First-principles data

Calculations on Mg4SSe2Te (space group C2) with HSE06 yield a theoretical bandgap of 3.2 eV.